DFT results

DFT-PBEsol run on cobalt silicide (CoSi) (P213, no. 198), randomly distributed substitutional Si on Co sites, 12.0 per 100 lattice sites, or 24% of the Co sites (remark: the lattice partly rebuilt itself on relaxing; a cell changed shape, which a film might not allow; not fully relaxed) finished: electronic density of states at the Fermi energy, N(E_F) = 0.41 states/(eV atom)
PBEsol on rescaled r2SCAN geometries run on Al (Fm-3m), free-standing 2.96 nm thick (110) film, 21 atomic layers finished: electronic density of states at the Fermi energy, N(E_F) = 0.447 states/(eV atom)
PBEsol on rescaled r2SCAN geometries run on WC (P-6m2), free-standing 1.28 nm thick (0001) film, 9 atomic layers, both faces W-terminated finished: electronic density of states at the Fermi energy, N(E_F) = 0.195 states/(eV atom)
r2SCAN on PBEsol geometries run on Al4Ca intermetallic (I4/mmm, no. 139), anti-site disordering, long-range order parameter 0.00, where 1 is ordered and 0 random (remark: the lattice partly rebuilt itself on relaxing; a cell changed shape, which a film might not allow) finished: electronic density of states at the Fermi energy, N(E_F) = 0.40 states/(eV atom), energy per atom relative to the perfect crystal = 0.138 eV atom⁻¹
PBEsol on rescaled r2SCAN geometries run on nickel silicide (NiSi2) (Fm-3m, no. 225), unsupported (111) film with a thickness of 4.04 nm, made, 39 atomic layers, both faces Si-terminated and cut 0.78 Å above the next Ni layer finished: electronic density of states at the Fermi energy, N(E_F) = 0.307 states/(eV atom)
DFT-r2SCAN run on MoSi2 (I4/mmm), free-standing 1.17 nm thick (001) film, 9 atomic layers, both faces Si-terminated and cut 1.29 Å above the next Mo layer finished: electronic density of states at the Fermi energy, N(E_F) = 0.160 states/(eV atom)
RPBE on rescaled r2SCAN geometries run on Ag (Fm-3m, no. 225), unsupported (110) film with a thickness of 3.05 nm, made, 21 atomic layers finished: electronic density of states at the Fermi energy, N(E_F) = 0.293 states/(eV atom)
RPBE on rescaled r2SCAN geometries run on tungsten silicide (WSi2) (I4/mmm, no. 139), unsupported (110) film with a thickness of 0.91 nm, made, 4 atomic layers finished: electronic density of states at the Fermi energy, N(E_F) = 0.508 states/(eV atom)
RPBE on rescaled r2SCAN geometries run on titanium silicide (TiSi2) (Fddd, no. 70), unsupported (001) film with a thickness of 0.43 nm, made, with a the shortest axis and c the longest, 2 atomic layers finished: electronic density of states at the Fermi energy, N(E_F) = 1.03 states/(eV atom)
r2SCAN on PBEsol geometries run on RuAl intermetallic (Pm-3m, no. 221), random vacancies on the Ru sublattice, 2.8 per 100 lattice sites, or 6% of the Ru sites finished: electronic density of states at the Fermi energy, N(E_F) = 0.75 states/(eV atom)
RPBE on rescaled r2SCAN geometries run on Ir (Fm-3m, no. 225), unsupported (110) film with a thickness of 0.41 nm, made, 3 atomic layers finished: electronic density of states at the Fermi energy, N(E_F) = 1.81 states/(eV atom)
DFT-PBEsol run on Co (Fm-3m, no. 225), unsupported (111) film with a thickness of 0.8 nm, made, 4 atomic layers (remark: a lower magnetic state may have been missed) finished: electronic density of states at the Fermi energy, N(E_F) = 0.678 states/(eV atom)
RPBE on rescaled r2SCAN geometries run on Nb (Im-3m, no. 229), unsupported (110) film with a thickness of 0.94 nm, made, 4 atomic layers finished: electronic density of states at the Fermi energy, N(E_F) = 1.38 states/(eV atom)
PBEsol on rescaled r2SCAN geometries run on RhAl intermetallic (Pm-3m, no. 221), unsupported Ø 0.58 nm nanowire with [100] axial orientation, made, 6 atoms per repeat, as Al3Rh3 finished: electronic density of states at the Fermi energy, N(E_F) = 0.623 states/(eV atom)
RPBE on rescaled r2SCAN geometries run on Rh (Fm-3m, no. 225), unsupported (110) film with a thickness of 1.75 nm, made, 13 atomic layers (remark: functionals differ widely on its moments) finished: electronic density of states at the Fermi energy, N(E_F) = 1.53 states/(eV atom)
DFT-r2SCAN run on titanium silicide (TiSi) (Pnma, no. 62), unsupported Ø 0.76 nm nanowire with [100] axial orientation, made, 20 atoms per repeat, as Ti10Si10 (remark: magnetic here, unlike the bulk, perhaps spuriously; functionals differ widely on its moments) finished: electronic density of states at the Fermi energy, N(E_F) = 0.632 states/(eV atom)
DFT-r2SCAN run on NiSi (Pnma), free-standing 0.77 nm thick (100) film, 12 atomic layers, both faces Si-terminated and cut 0.87 Å above the next Ni layer, with 5.4 F atoms/nm² adsorbed in an ordered layer on the top face finished: Fermi-level DOS normalized per conductor atom = 0.454 states/(eV atom)
DFT-PBEsol run on titanium nitride (TiN) (Fm-3m, no. 225), random vacancies on the N sublattice, 5.8 per 100 lattice sites, or 12% of the N sites finished: electronic density of states at the Fermi energy, N(E_F) = 0.42 states/(eV atom)
r2SCAN on PBEsol geometries run on PdAl (P213), antisite disorder, long-range order parameter 0.75, where 1 is ordered and 0 random finished: electronic density of states at the Fermi energy, N(E_F) = 0.28 states/(eV atom), energy per atom relative to the perfect crystal = 0.174 eV atom⁻¹
r2SCAN on PBEsol geometries run on Mo (Im-3m), randomly placed interstitial O atoms, 3.0 per 100 lattice sites finished: electronic density of states at the Fermi energy, N(E_F) = 0.58 states/(eV atom)
r2SCAN on PBEsol geometries run on IrAl intermetallic (Pm-3m, no. 221), randomly distributed substitutional Al on Ir sites, 11.8 per 100 lattice sites, or 24% of the Ir sites (remark: a cell changed shape, which a film might not allow) finished: electronic density of states at the Fermi energy, N(E_F) = 0.27 states/(eV atom)
r2SCAN on PBEsol geometries run on Al3Ta intermetallic (I4/mmm, no. 139), randomly distributed substitutional Ta on Al sites, D022 structure, 6.2 per 100 lattice sites, or 8% of the Al sites finished: electronic density of states at the Fermi energy, N(E_F) = 0.28 states/(eV atom)
LDA on PBEsol geometries run on amorphous Ta36Si54N10, melt-quenched (remark: a learned potential made the glass) finished: Fermi-level density of states = 0.43 states/(eV atom)
DFT-r2SCAN run on Al3Sc intermetallic (Pm-3m, no. 221), unsupported (100) film with a thickness of 1.02 nm, made, 5 atomic layers, both faces Al-terminated finished: electronic density of states at the Fermi energy, N(E_F) = 0.321 states/(eV atom)